Simulation summary

We ran r2SCAN+rVV10 on the cubic PbS (100)/half-Heusler NdPdBi (100) interface and found that its work of separation (WoS) is 0.953 J m⁻², its smallest cross-interface atomic separation is 2.49 Å and its interfacial dipole is -0.108 eV.